HISS run on UCu2P2O10 (C2/m) finished: computed gap between filled and empty levels = 5.008 eV, largest spin moment on one atom = 0.814 μB
r2SCAN meta-GGA run on Sc2AuGa3(11-20) surface (P3m1), 8.6 Å film finished: work function = 4.33 eV
DFT (PBEsol) run on UPbO4 (Pbcm) finished: lattice constant a = 5.556 Å, lattice constant b = 7.936 Å, lattice constant c = 8.189 Å
HSE06 hybrid DFT run on Ru3RhAl4(110) surface (P4/mmm), 4.2 Å film (remark: doubtful: it includes the strain energy of another functional's geometry) finished: surface energy = 2.57 J/m2
r2SCAN meta-GGA run on Sc3ZrPd12 (P4/mmm), Ti substituting for Sc (site 2 of 2), 1 in 6 finished: density of states within about 0.4 eV of the Fermi level = 0.466 states/eV per atom
vdW-DF run on BaTiO3 (P21/m), (001) surface, 18.9 Å film (remark: doubtful: it includes the strain energy of another functional's geometry) finished: surface energy = 0.47 J/m2
r2SCAN meta-GGA run on La2Pt3InGe4 (P-4m2), neutral Ge-on-Pt antisite (5-fold site), 30-atom cell, from the pure elements finished: defect formation energy = 2.12 eV
v2-sregTM run on ReOF2 (C2/m), 2D form, 1 layer finished: density of states within about 0.2 eV of the Fermi level = 0.190 states/eV per atom